Computed values

formula  symmetry  case  theory  remark  result
trigonal Ta3NbCN3  P3m1  -  HSE  -  atomic volume 10.8 A^3/atom
hexagonal AlNaNH  P6_3mc  -  PET-OMat-S (machine-learned potential)  without LO-TO splitting  maximum zone-center phonon frequency (no LO-TO splitting) 1646 cm^-1
orthorhombic AgLaPbSeTe2  Cmcm  -  GGA-PBEsol  doubtful  mean electronic dielectric constant ε∞ 14.71; orientationally averaged refractive index in the long-wavelength limit 3.836
monoclinic PtSn2NbTe8  P2/m  -  rVV10  -  DOS near EF (about ±0.4 eV) 0.652 states/eV per atom; Voigt–Reuss–Hill shear modulus 13.62 GPa; Young's modulus (Voigt–Reuss–Hill average) 36.49 GPa; Poisson's ratio (Hill) 0.340
tetragonal V2BaP2  I4/mmm  -  PET-OMat-S (machine-learned potential)  -  lowest zone-center optical phonon frequency (negative if imaginary) 99.97 cm^-1
BaN6  Fddd  -  HSE  -  calculated minimum direct band gap 5.086 eV
rhombohedral Cu3PtTa2  R-3m  with the lattice vectors of Ta2PtAl3  GGA-PBEsol  without LO-TO splitting  maximum zone-center phonon frequency (no LO-TO splitting) 303 cm^-1
tetragonal TiSiC2  P-4m2  uniaxial [001] strain of -2%  r²SCAN  without LO-TO splitting  maximum zone-center phonon frequency (no LO-TO splitting) 823 cm^-1
Heusler InCo2Fe  Fm-3m  -  PBEsol+SOC  -  net spin moment 1.28 μB per atom
CsTaOCl4  C2  -  GGA-PBEsol  -  mean electronic dielectric constant ε∞ 3.438; orientationally averaged refractive index in the long-wavelength limit 1.854
hexagonal Cu2Hf  P6/mmm  -  TM  -  atomic volume 14.5 A^3/atom
hexagonal Ag3CuTi2  P-6m2  (11-20) in-plane biaxial strain of +0.75%  HSE  -  atomic volume 16.3 A^3/atom